crystal; symmetry; case; theory; remark; result
chalcopyrite CuAlSe2; I-42d; -; Kwant, on bands from HSE06 with spin-orbit coupling; -; "forward-bias peak tunneling current -1.2 log₁₀ of A/cm²; area-specific tunnel resistance at V = 0 -0.4 log₁₀ of Ω cm²; tunnelling current at a reverse bias of 0.3 V 1.03 log₁₀ of A/cm²"
3R-copper indium oxide; -; -; Kwant, on bands from HSE06 with spin-orbit coupling; or less, for an indirect gap, without phonons; "forward-bias peak tunneling current -6 log₁₀ of A/cm²; tunnelling current at a reverse bias of 0.3 V -6 log₁₀ of A/cm²"
tetragonal silicon disulfide; -; -; Kwant, on bands from HSE06 with spin-orbit coupling; or less, for an indirect gap, without phonons; "forward-bias peak tunneling current -6 log₁₀ of A/cm²; tunnelling current at a reverse bias of 0.3 V -6 log₁₀ of A/cm²"
silica; I4̄2d, tetragonal; -; Kwant, on bands from HSE06 with spin-orbit coupling; or less; "forward-bias peak tunneling current -6 log₁₀ of A/cm²; tunnelling current at a reverse bias of 0.3 V -6 log₁₀ of A/cm²"
LiSi₂P₃; Cc, monoclinic; -; Kwant, on bands from HSE06 with spin-orbit coupling; -; "forward-bias peak tunneling current -1.82 log₁₀ of A/cm²; area-specific tunnel resistance at V = 0 -0.3 log₁₀ of Ω cm²; tunnelling current at a reverse bias of 0.3 V 2.2 log₁₀ of A/cm²"
ordered Mg₀.₅Zn₀.₅S; P4̄m2, tetragonal; donors: 5, acceptors: 5, bias: 0.3, share: 32; Kwant, on bands from HSE06's form (at 32% exact exchange) with spin-orbit coupling; or less; forward-bias peak tunneling current -6 log₁₀ of A/cm²
Ba₃Na₄P₄; Immm, orthorhombic; -; Kwant, on bands from HSE06 with spin-orbit coupling; or less, for an indirect gap, without phonons; forward-bias peak tunneling current -6 log₁₀ of A/cm²
PtZn₂O₄; Imma, orthorhombic; -; Kwant, on bands from HSE06 with spin-orbit coupling; or less, for an indirect gap, without phonons; "forward-bias peak tunneling current -6 log₁₀ of A/cm²; tunnelling current at a reverse bias of 0.3 V -6 log₁₀ of A/cm²"
SnCs₂O₂; P1̄, triclinic; -; Kwant, on bands from HSE06 with spin-orbit coupling; -; "forward-bias peak tunneling current -5.9 log₁₀ of A/cm²; area-specific tunnel resistance at V = 0 3.8 log₁₀ of Ω cm²; tunnelling current at a reverse bias of 0.3 V -2.2 log₁₀ of A/cm²"
alpha-beryllium oxide; -; -; Kwant, on bands from HSE06 with spin-orbit coupling; or less; "forward-bias peak tunneling current -6 log₁₀ of A/cm²; tunnelling current at a reverse bias of 0.3 V -6 log₁₀ of A/cm²"
stannite-type CdCu₂SiTe₄; -; -; Kwant, on bands from HSE06 with spin-orbit coupling; -; "forward-bias peak tunneling current 2.5 log₁₀ of A/cm²; area-specific tunnel resistance at V = 0 -4.2 log₁₀ of Ω cm²; tunnelling current at a reverse bias of 0.3 V 4.67 log₁₀ of A/cm²"
ordered Mg₀.₂₅Cd₀.₇₅S; P4̄3m, cubic; -; Kwant, on bands from HSE06 with spin-orbit coupling; -; "forward-bias peak tunneling current -3.8 log₁₀ of A/cm²; area-specific tunnel resistance at V = 0 2 log₁₀ of Ω cm²; tunnelling current at a reverse bias of 0.3 V -0.84 log₁₀ of A/cm²"
In₂Te₂Se; Cc, monoclinic; -; Kwant, on bands from HSE06 with spin-orbit coupling; -; "forward-bias peak tunneling current 1.9 log₁₀ of A/cm²; area-specific tunnel resistance at V = 0 -3.5 log₁₀ of Ω cm²; tunnelling current at a reverse bias of 0.3 V 3.75 log₁₀ of A/cm²"
In₂CuLiTe₄; I4̄, tetragonal; -; Kwant, on bands from HSE06 with spin-orbit coupling; -; "forward-bias peak tunneling current 4.14 log₁₀ of A/cm²; area-specific tunnel resistance at V = 0 -5.5 log₁₀ of Ω cm²; tunnelling current at a reverse bias of 0.3 V 5.5 log₁₀ of A/cm²"
Ca₄LiB₃N₆; Im3̄m, cubic; -; Kwant, on bands from HSE06 with spin-orbit coupling; or less, for an indirect gap, without phonons; "forward-bias peak tunneling current -6 log₁₀ of A/cm²; tunnelling current at a reverse bias of 0.3 V -6 log₁₀ of A/cm²"
Ca2Cu3SbO6; R-3c; -; Kwant, on bands from HSE06 with spin-orbit coupling; or less; forward-bias peak tunneling current -6 log₁₀ of A/cm²